Formula, Symmetry, Case, Theory, Result
TiGeS2Se2, "C2/m, monoclinic", on the lattice of SiGeS2Se2, TASK, mean density of states in a window of roughly ±0.2 eV centred on E_F 0.179 states/eV per atom
Y3AlN (yttrium aluminum nitride), "Pm-3m, cubic", -1.6% biaxial strain in the (111) plane, r2SCAN, "mean density of states in a window of roughly ±0.2 eV centred on E_F 0.387 states/eV per atom; unscreened plasma energy averaged over polarisation directions 3.274 eV; unscreened plasma energy in the basal plane 3.282 eV; Drude plasma energy ħω_p along the c axis 3.259 eV; product of resistivity and electron mean free path, averaged over directions 21.98 10⁻¹⁶ Ω m²; (ρλ)_ab 21.97 10⁻¹⁶ Ω m²"
intermetallic Au3AgZn2, "P4/mmm, tetragonal", -, LDA, mean density of states in a window of roughly ±0.2 eV centred on E_F 0.243 states/eV per atom
V2CSi, "Pmn2_1, orthorhombic", on the lattice of Mo2CSi, optB88-vdW, mean density of states in a window of roughly ±0.2 eV centred on E_F 0.596 states/eV per atom
Sc6Sn2C (scandium tin carbide), "Fm-3m, cubic", on the lattice of Sc6Sn2O, r2SCAN, mean density of states in a window of roughly ±0.2 eV centred on E_F 1.014 states/eV per atom
Ti3GaC (titanium gallium carbide), "Cmcm, orthorhombic", -0.8% uniaxial strain along [001], r²SCAN-L, mean density of states in a window of roughly ±0.2 eV centred on E_F 0.662 states/eV per atom
intermetallic HfNbMo3, "R3m, rhombohedral", on the lattice of TaNbMo3, OFR2, mean density of states in a window of roughly ±0.2 eV centred on E_F 0.682 states/eV per atom
AgAl4, P-6m2, -, HSEsol, mean density of states in a window of roughly ±0.2 eV centred on E_F 0.310 states/eV per atom
HfRuVN3 (hafnium ruthenium vanadium nitride), "Imm2, orthorhombic", on the lattice of HfTiVN3, r2SCAN, mean density of states in a window of roughly ±0.2 eV centred on E_F 0.560 states/eV per atom; spin polarization ratio near the Fermi energy 92.19 %; largest local magnetic moment (spin contribution) 1.804 μ_B
Rb2AgAuTe2 (rubidium silver gold telluride), "P-6m2, hexagonal", on the lattice of K2AgAuTe2, N12, mean density of states in a window of roughly ±0.2 eV centred on E_F 0.030 states/eV per atom
CoPt2NiSi2 (cobalt platinum nickel silicide), "R3m, rhombohedral", -0.75% biaxial strain in the (0001) plane, r2SCAN, mean density of states in a window of roughly ±0.2 eV centred on E_F 0.319 states/eV per atom; strain energy 1.287 meV/atom; half-trace of the in-plane stress tensor (compression negative) -1.964 GPa
intermetallic MgNiCuZn, "F-43m, cubic", at 10 GPa, LDA, mean density of states in a window of roughly ±0.2 eV centred on E_F 0.372 states/eV per atom; average Fermi velocity 8.490 10⁵ m/s